At the G0W0@ωB97X-D3(BJ)//ωB97X-D3(BJ) level, gaseous Co(CO)2(NO)(OH2) (name: aquadicarbonyl(nitrosyl)cobalt) (remark: not checked against measurements; spin-contaminated) shows a binding energy of occupied level 13, counted from the highest, with levels of like energy grouped of 15.4 eV, a binding energy of occupied level 14, counted from the highest, with levels of like energy grouped of 15.7 eV, a binding energy of occupied level 15, counted from the highest, with levels of like energy grouped of 15.8 eV, a binding energy of occupied level 16, counted from the highest, with levels of like energy grouped of 16.0 eV, a binding energy of occupied level 17, counted from the highest, with levels of like energy grouped of 16.4 eV and a binding energy of occupied level 18, counted from the highest, with levels of like energy grouped of 16.7 eV.

According to r²SCAN, a sulfur antisite on the zinc site (S_{Zn}) in cubic zinc(II) sulfide (N↑ − N↓ equivalent to 1 μB at q = +1 and 0 μB at q = 0) (remark: one vibration describes it poorly; from an extrapolated curve; such values missed their lab check) has a Huang–Rhys factor on the q = +1 potential energy surface, starting from the q = 0 structure of 36.

According to r²SCAN, fluorine hopping between interstitial positions in molybdenum hemicarbide (Mo2C) [Pbcn, orthorhombic] (rate-limiting transition state for 3D diffusion, F with 4 Mo and 3 C neighbors) has an energy ħω of the lower of the two F modes transverse to the diffusion path (frozen lattice) of 66 meV and a higher F vibrational frequency ħω normal to the jump path in a rigid host lattice of 75 meV.

At the r2SCAN molecular dynamics level, the recoil ejection of H from the surface of α-cristobalite SiO2(101) with 4.9 F per nm², then modified (added HF: 0.6 per nm²) (kick along the outward normal to the H atom, which has 1 H-O bond to the surface and is outermost, 1.63 nm² cell at 0 K, one trajectory after a recoil of 6.58 eV) shows an outward normal displacement of H at t = 1.6 fs of 0.53 Å, an outward normal displacement of H at t = 3.65 fs of 1.04 Å, an outward normal displacement of H at t = 6.97 fs of 1.55 Å, an outward normal displacement of H at t = 11.71 fs of 2.03 Å and an outward normal displacement of H at t = 17.71 fs of 2.51 Å.

According to r2SCAN-D4/SMD//B3LYP-D4, the cleavage of the Ge–Ge bond in the Ge cluster model Ge(GeH3)(OH)2-GeH3 by aqueous HF2⁻ (3 extra explicit H2O, [etchant] = 1 M, associative pathway) (remark: this method missed its lab check; ωB97M-V's barriers for Ge and SiGe are far above those from measured etch rates) has a largest free energy barrier at 25 °C measured from the reactants or any preceding minimum of 102.3 kJ mol⁻¹ and a base-10 logarithm of the per-bond Eyring rate in s⁻¹ at 25 °C and an etchant concentration of 1 mol L⁻¹ of -5.1.

At the r²SCAN level, an In atom (bonded to 6 O at 2.10 to 2.23 Å) in amorphous phase of In-Ga-Zn-O with 2:1:1 cation stoichiometry (undefected host, quenched structure no. 8) (remark: such values missed their lab check, which had only other elements; a learned potential made the glass) shows a quadrupole coupling constant C_Q of ¹¹⁵In of -91 MHz and an asymmetry parameter of the nuclear quadrupole interaction of 0.78.

At the r2SCAN-D4//ωB97X-D3(BJ) level, vapor-phase SiHCl insertion into a bond of MoO2Br2 producing MoO2(SiHBrCl)Br (remark: the same calculation in ωB97M-V missed its lab check on transition metals' reaction enthalpies; a species has a lower, rearranged form) shows a ΔH_rxn at 298 K of -167.5 kJ mol⁻¹.

At the RPBE on rescaled rev-vdW-DF2 geometries level, the Si/Ti-terminated (131) surface of C54-structured TiSi2 containing one Ta-on-Si point defect at a depth of 4.6 Å (cell edges a₀ < b₀ < c₀) (remark: the same calculation in rev-vdW-DF2 missed its lab check on pure metals) shows a formation energy of substitutional Ta on the Si site (referenced to the elemental solids) of 1.52 eV.

At the LDA on r2SCAN+rVV10 geometries level, a shorted capacitor of polar (Pca21) Hf0.5Zr0.5O2 (001) between W(110) electrodes (8 cation planes thick, ordered alloy, bcc W strained to fit the film, abrupt single-domain model, polarization counted from cubic fluorite, with Ta in place of all the outermost cations and 1/2 O added for each outermost cation at its top interface, polarized away from the top interface) (remark: not checked against measurements) shows a top-interface CBO shift from the stoichiometric-interface value of 0.47 eV.

According to RPBE//r2SCAN+rVV10, the reaction F* + BF2* → BF3 (ligand's removal by a reducing agent's fragment; following BF3 → BF2* + F*; the grafted B is bonded to three Ta of the surface) on adsorbate-free Ta(110) (A = 1.23 nm² per surface cell) (remark: not checked against measurements) has a forward activation energy of 0.63 eV and an activation energy of the reverse reaction starting from the adsorbed products of 0.11 eV.

At the r2SCAN+rVV10 with HSE06 band edges level, interstitial Ta in Ge4SeS3 [P-1] (an ordered alloy) (remark: a lower state may be missing; spin-orbit coupling matters here, and is left out; less sure for a partly filled d or f shell; a charge may not be stable) shows a (1−/0) charge transition level above the VBM of 0.93 eV and a (1−/0) charge transition level below the CBM of 0.69 eV.

According to r²SCAN, an O atom (bonded to 3 Ga; 2.60 Å from the defect) at an O vacancy (charge 0; the missing O was bonded to 1 Ga and 2 Zn; nearest metals Ga at 1.5 Å, Zn at 1.5 Å, Zn at 2.1 Å, Ga at 3.2 Å and Zn at 3.4 Å) in gallium zinc oxide (amorphous, 1 Ga per 2 Zn) (remark: such values missed their lab check; a learned potential made the glass) has an oxygen-17 quadrupolar coupling C_Q of 5.74 MHz and an asymmetry parameter of the nuclear quadrupole interaction of 0.24.

At the rev-vdW-DF2 level, CH3C(O)CHC(CH2)O(a) → CH2C(O)CHC(CH2)O(a) + H(a) on the Rh(100) facet (remark: not checked against measurements) shows a ΔE of reaction with adsorbates at infinite separation of -0.44 eV.

According to harmonic transition-state theory on rev-vdW-DF2, the surface reaction CH3CH2OH_ads → CH2CH2OH_ads + H_ads on Mo(110) with 10.7 × 10¹⁴ cm⁻² of preadsorbed O (in-plane cell area 1.12 nm²) (remark: this method missed its lab check on clean surfaces' barriers; the layer rearranges into a lower form than its reference; the layer has a lower arrangement that the search missed; the layer rearranges into a higher form than its reference, and a lower one may exist) has a log10 of the site-normalized backward rate constant in s⁻¹ at unit coverages, 300 °C of 5.0.

At the rev-vdW-DF2 level, the band of the Al-Cl stretch of Cl bonded to Al (one mode per cell) at the reacting site before the step O-AlCl2* + H2O → O-AlCl(OH)* + HCl (earlier: AlCl3 monomer binds at O-H and loses Cl as HCl) on a-InGaZnO4 surface at a coverage of 6.9 OH/nm² (in-plane cell area of 1.2 nm²) (remark: not checked against measurements; one small patch, and a learned potential made the glass) shows an infrared intensity per cell for polarization perpendicular to the surface of 44 km/mol.

At the r²SCAN level, beryllium on the vanadium site (Be_{V}) in divanadium nitride (V2N) [P-31m, trigonal] shows a net Bader charge of beryllium of 1.40 e, a Be magnetic moment of 0 μB, a trace of the relaxation volume tensor of -2.9 Å3 and a minimum Be-N distance of 1.83 Å.

At the GGA-PBEsol level, the band of the antisymmetric Hf-O stretch of O bonded to three Hf and Ti (mixed with the Hf-O stretch of O bonded to Hf and Ti; Ti-O stretch of O bonded to three Hf and Ti; one mode per cell) at the reacting site after the step O-H* + TiCl4 → O-TiCl3* + HCl on hydroxyl-terminated monoclinic HfO2(-111) with 2.3 terminal and 2.3 bridged OH per nm² (in-plane cell area of 1.3 nm²) (remark: the product may have lower forms) shows an average length of the stretching bonds of 2.264 Å.

According to HSE06 on r2SCAN geometries, a Ga atom (bonded to 6 O at 1.95 to 2.05 Å) in indium gallium oxide (amorphous, 1 In per 2 Ga) (undefected host, quenched structure no. 4) (remark: such values missed their lab check; a learned potential made the glass) has a ⁷¹Ga QCC (C_Q) of 10.4 MHz.

According to rev-vdW-DF2, solid FeMn2(CO)14 (molecular crystal, space group C2/m, 2 formula units per primitive cell) has a mean r(Mn–C) of 1.831 Å, a mean r(Fe–C) of 1.795 Å, a mean r(Fe–Mn) of 2.807 Å, an intermolecular d_min(O···C) of 3.04 Å, a smallest intermolecular O–O separation of 2.83 Å and a smallest intermolecular C–C separation of 3.47 Å.

According to r²SCAN, hydrogen at an interstitial site next to tellurium on the arsenic site (H_{i}–Te_{As}) in zinc-blende aluminium arsenide [F-43m, cubic] (lowest formation energy configuration for each q) (remark: not checked against measurements) has a V_rel (q = 0) of 12.4 Å3, a biaxial strain coefficient of the formation energy, (001) plane, tensile strain positive, charge state q = 0 of -62 meV/% and a strain coefficient of the formation energy for uniaxial stress along [110], tension positive, charge state q = 0 of -30 meV/%.

According to r2SCAN+rVV10//rev-vdW-DF2, the reaction cyclo[CCHCHCH(O)CHCH]* → cyclo[CCCHCH(O)CHCH]* + H* on Ir(100) (remark: the same calculation in rev-vdW-DF2 missed its lab check) has an energy barrier for the surface reaction from the adsorbed initial state of 0.61 eV.

According to r2SCAN molecular dynamics, one impact of a neutral 15 eV Ar atom on Cl:Si0.5Ge0.5(100)-2×1 with one terminal Cl on each of the two atoms of every dimer (along the surface normal, aimed 0.1 Å off the outermost atom (Cl), line of flight 0.10 Å from Cl located 2.0 Å above the top and 0.75 Å from Ge at the top, substrate at 0 K, depths positive below the host's highest atom, negative above) (remark: one trajectory, not a mean) has an E_kin of the projectile at 1.3 fs of 15.01 eV, an E_kin of the projectile at 8.9 fs of 14.94 eV, an E_kin of the projectile at 16.6 fs of 14.02 eV, an E_kin of the projectile at 25.1 fs of 8.33 eV, an E_kin of the projectile at 29.5 fs of 3.62 eV and an E_kin of the projectile at 54.4 fs of 1.01 eV.

According to r2SCAN+rVV10, the removal of one surface atom as Ag(g) on O/Ag(100) with 12.0 O atoms nm⁻² adsorbed on the originally clean surface (surface area of 1.33 nm² per cell) (remark: not checked against measurements; a rebuilt layer, which a real surface needn't reach; an upper bound) has a removal energy at the easiest site found, with any ligands taken from the surface of 3.15 eV.

According to G0W0@ωB97X-D3(BJ)//ωB97X-D3(BJ), gaseous Sn(CH2SiMe3)Cl3 (name: trichloro(trimethylsilylmethyl)tin) has a binding energy of occupied level 1, counted from the highest, with levels of like energy grouped of 10.7 eV.

According to RPBE//r2SCAN+rVV10, the reaction S(g) → S(surface) on TiN(100) + 11.2 S/nm² (adsorbed on the bare surface) (surface area of 0.71 nm² per cell) (remark: not checked against measurements; a rebuilt layer, which a real surface needn't reach) has a mean reaction energy between zero coverage and this coverage of -3.01 eV.

At the r2SCAN ΔSCF on r2SCAN+rVV10 geometries level, a V atom (in Cl2OV; bonded to O and 2 Cl, and to N of the surface) of the adsorbed product of the step N-H* + VOCl3 → N-VOCl2* + HCl on β-Si3N4(0001) with 6.0 NH2 and 6.0 NH per nm² (coverage 0.67 per nm²) (remark: not checked against measurements; the product may have lower forms; less sure for a transition metal in a compound) shows an initial-state V 2p3/2 binding-energy shift referenced to V with one O and 3 Cl neighbors in gas-phase VOCl3 of -2.19 eV.

According to DD-RSH-CAM, phosphorus on the arsenic site (P_{As}) in Al8SbAs7 [F-43m, cubic] (ordered alloy, 24g, Al×4 at 2.47 Å on average) has a minimum P–Al interatomic distance in charge state 0 of 2.39 Å and an off-center displacement of P (charge state 0) of 0.00 Å.

At the DD-PBE0 level, a-In-Si-O (In:Si = 5:1) containing an H_i defect (averaged over sites) (remark: a learned potential made the glass; not checked against measurements; in r2SCAN it would probably ionise first at some sites) shows a min. hopping barrier (single hop), H moving among metals, charge state -1 of 0.78 eV.

At the r²SCAN level, an O atom (bonded to 3 Ga; 3.70 Å from the defect) at interstitial H (charge +1; as a hydroxyl; nearest metals Ga at 2.4 Å, Ga at 2.5 Å, Ga at 2.5 Å, Zn at 3.0 Å and Ga at 3.1 Å) in amorphous Ga-Zn oxide (Ga:Zn = 5:1) (remark: not checked against measurements; a learned potential made the glass; without the cell's charged background, about 0.2 eV higher per unit of positive charge; with the core hole its sign may differ) shows an O 1s XPS binding energy shift (initial-state approximation) referenced to the mean of all O sites in the defect-free film of 0.55 eV and an initial-state chemical shift of the O 1s XPS binding energy from the same atom's defect-free value of 0.08 eV.

At the ωB97M-V/SMD//B3LYP-D4 level, H3PO4 attack on a SiF3-OSi(OH)3 cluster representing SiO2 with Si–O bond rupture in aqueous medium (6 extra explicit H2O, [etchant] = 1 M, associative pathway) (remark: this method missed its lab check; a lower path may exist) shows a largest free energy barrier at 25 °C measured from the reactants or any preceding minimum of 38.3 kJ mol⁻¹, a base-10 logarithm of the per-bond Eyring rate in s⁻¹ at 25 °C and an etchant concentration of 1 mol L⁻¹ of 6.1 and a log k_2 (Eyring, per bond, k_2 in M⁻¹ s⁻¹, 25 °C, infinite dilution) of 6.1.

According to PBEsol on r2SCAN+rVV10 geometries, a perovskite-type CaTiO3/CaZrO3 superlattice with (111) interfaces (period of 1 + 1 cation planes, relaxed to zero stress, P21/c, pseudocubic frame with a ≤ b ≤ c) (remark: not checked against measurements) has an a-axis Born effective charge averaged over the Ti atoms of 6.38 e, a mean Ti BEC along b of 6.42 e, a mean cc component of the Born effective charge tensor of Ti of 6.42 e, an a-axis Born effective charge averaged over the O atoms of -2.90 e, a mean O BEC along b of -2.93 e and a mean cc component of the Born effective charge tensor of O of -2.93 e.

According to HSE, copper on the zinc site next to aluminum on the zinc site (Cu_{Zn}–Al_{Zn}) in wurtzite zinc(II) oxide [P6_3mc, hexagonal] (q = +1, S = 1/2, approximate Cs symmetry) has a total spin-up minus spin-down population of the Al atoms of 0.00 electrons, a total spin-up minus spin-down population of the Cu atoms of 0.79 electrons, a total spin-up minus spin-down population of the O atoms of 0.20 electrons and a total spin-up minus spin-down population of the Zn atoms of 0.01 electrons.